HSE06 on r2SCAN geometries gives an O atom (neighbours Ga at 1.87 Å (which has 4 O), Zn at 1.97 Å (4 O), Zn at 2.18 Å (3 O), In at 2.18 Å (4 O); 2.68 Å from the defect) at an O vacancy holding one H (charge 0; as H on metal; the missing O was bonded to 1 In and 3 Zn; nearest metals Zn at 1.7 Å, Zn at 1.9 Å, Zn at 2.6 Å, In at 2.7 Å and Ga at 3.2 Å) in amorphous InGaZnO4 (a-InGaZnO4) (remark: a learned potential made the glass; this form is never the stable one in HSE06) a net s spin on the atom (in its PAW sphere) of 0.008 electrons and a net p spin on the atom (in its PAW sphere) of 0.057 electrons.